wurtzite GaN in P63mc, Mn on Ga's site next to interstitial Li, charge +1, spin 2, about C1 symmetry, nucleus: Ga with 4 N at 1.93 to 1.96 Å, 3.01 Å from the atom with the most spin | r2SCAN on HSE06 geometries (remark: the isotropic part lacks core polarization; in a test radical the isotropic part was over 25% off the all-electron value) | A<sub>iso</sub>(⁶⁹Ga): 16.7 MHz | ⁶⁹Ga anisotropic hyperfine parameter b (A∥ = a + 2b): 1.09 MHz
beta-Ga2O3 in C2/m, S on O's site next to a vacancy of O, charge +1, spin 1/2, on the O site with 3 Ga at a mean 1.91 Å and the O site with 3 Ga at a mean 1.91 Å, about C1 symmetry, nucleus: Ga with 5 O at 1.90 to 2.02 Å, 3.54 Å from the atom with the most spin | PBEsol on HSE06 geometries (remark: this charge is never the stable one; the isotropic part lacks core polarization) | A<sub>iso</sub>(⁶⁹Ga): 147 MHz | ⁶⁹Ga anisotropic hyperfine parameter b (A∥ = a + 2b): 6.52 MHz